Simulation summary

interfacial Ge dangling bond (Si₂Ge back-bonds) at SiO₂ on unstrained Si₀.₂₅Ge₀.₇₅(001), 1.4 Å into the Si0.25Ge0.75 from interface 1, total charge 0, reaction: Ge• + H2O → Ge-OH + H / r²SCAN (remark: one path at one site in one model; the released atom ends up bonded, not free; not checked against measurements) / energy barrier from the initial state to the transition state: 1.46 eV / energy of the transition state relative to the final state: 0.96 eV / energy change of the reaction (products minus reactants): 0.50 eV
V_O near the orthorhombic Hf₀.₅Zr₀.₅O₂(100)/amorphous SiO₂ interface, 1.8 Å into the amorphous SiO2 from interface 1, total charge 0, reaction: Si-Si + H2O → Si-OH + H-Si / HSE06 (remark: one path at one site in one model; not checked against measurements) / energy barrier from the initial state to the transition state: 2.22 eV / energy of the transition state relative to the final state: 1.88 eV / energy change of the reaction (products minus reactants): 0.34 eV
trivalent germanium center back-bonded to three silicon atoms near the SiO₂/Si₀.₇₅Ge₀.₂₅(001) interface (relaxed Si₀.₇₅Ge₀.₂₅), 0.5 Å into the Si0.75Ge0.25 from interface 2, total charge 0, reaction: Ge• + H2 → Ge-H + H / LC-ωPBE (remark: one path at one site in one model; the released atom ends up bonded, not free; the reactants have a lower arrangement; the same calculation in HSE06 missed its lab check) / energy barrier from the initial state to the transition state: 0.51 eV / energy change of the reaction (products minus reactants): -0.88 eV
(Al2Ga)≡N• dangling bond near the Si₃N₄/polar Al₀.₂₅Ga₀.₇₅N interfaces, 0.8 Å into the Al0.25Ga0.75N from interface 2, the N face, (000-1), of Al0.25Ga0.75N against Si3N4, total charge 0, reaction: N-H + H′2 → N-H′ + HH′ / r²SCAN+rVV10 (remark: one path at one site in one model; an end point may not be fully relaxed; more than one step, with one saddle converged; not checked against measurements) / energy barrier from the initial state to the transition state: 0.84 eV
a Si dangling bond (backed by three C) near the interface of nitrided SiO2 on the polar faces of 4H-SiC, 0.7 Å into the 4H-SiC from interface 1, the Si face, (0001), of 4H-SiC against nitrided SiO2, total charge 0, reaction: Si• + HF → Si-F + H / HISS (remark: one path at one site in one model; the reactants have a lower arrangement; not checked against measurements) / energy barrier from the initial state to the transition state: 1.12 eV
a Si dangling bond (backed by two Ge and one Si) near the interface of HfO2/SiO2 on Si0.75Ge0.25(001) strained to Si, 0.6 Å into the Si0.75Ge0.25 from interface 4, the lower (001) face of Si0.75Ge0.25 against SiO2, total charge 0, reaction: Si• + HCl → Si-Cl + H / HSE06 (remark: one path at one site in one model; a route with other bond changes is lower; the released atom ends up bonded, not free; not checked against measurements) / energy barrier from the initial state to the transition state: 0.52 eV / energy of the transition state relative to the final state: 0.86 eV
regular Si-N bond near the interface of nitrided SiO2 on Si(001), 1.5 Å into the amorphous SiO2 from interface 1, total charge 0, reaction: Si-N + HF → Si-F + H-N / r²SCAN+rVV10 (remark: one path at one site in one model; may include a change elsewhere in the stack; not checked against measurements) / energy barrier from the initial state to the transition state: 0.63 eV / energy of the transition state relative to the final state: 1.30 eV / energy change of the reaction (products minus reactants): -0.67 eV
normal O site near the interface of an amorphous Al₂O₃ film on amorphous InGa₃Zn₂O₈, 1.9 Å into the amorphous Al2O3 from interface 1, total charge +1, reaction: O-H → H on another O, sought towards the channel's middle / HSE06 (remark: one path at one site in one model; may include a change elsewhere in the stack; not checked against measurements) / energy barrier from the initial state to the transition state: 1.02 eV / energy of the transition state relative to the final state: 0.65 eV / energy change of the reaction (products minus reactants): 0.37 eV
near-interface Si dangling bond (back bonds: 2 Si, 1 O) in a HfO₂/SiO₂/Si(001) stack, 0.5 Å into the Si from interface 4, the lower (001) face of Si against SiO2, total charge 0, reaction: among the atoms of Si-H + HF, a step that breaks Si-H, O-H and Hf-F and forms Si-F, Hf-H and H-H / HISS (remark: one path at one site in one model; a more direct path may be much lower; the start differs between HSE06 and r2SCAN; not checked against measurements) / energy barrier from the initial state to the transition state: 3.32 eV
V_O defect in the interface region of a-Al₂O₃ on a-InGaZn₄O₇, 0.2 Å into the amorphous InGaZn4O7 from interface 2, total charge +1, reaction: H in the O vacancy → the vacancy + H on a nearby anion / r²SCAN (remark: one path at one site in one model; may include a change elsewhere in the stack; not checked against measurements) / energy barrier from the initial state to the transition state: 1.45 eV
an N dangling bond (backed by two Si and one Ga) near the interface of Si3N4 on the polar faces of GaN, 1.5 Å into the amorphous Si3N4 from interface 1, the Ga face, (0001), of GaN against Si3N4, total charge 0, reaction: N-H → bare N + H on a nearby anion / RPBE (remark: one path at one site in one model; not checked against measurements) / energy barrier from the initial state to the transition state: 0.31 eV / energy of the transition state relative to the final state: 0.19 eV / energy change of the reaction (products minus reactants): 0.13 eV
normal O site near the interface of an amorphous Al₂O₃ film on amorphous InGaZnO₄, 0.7 Å into the amorphous InGaZnO4 from interface 2, total charge +1, reaction: O-H → H on another O, sought towards the channel's middle / HSE06 (remark: one path at one site in one model; not checked against measurements) / energy barrier from the initial state to the transition state: 0.27 eV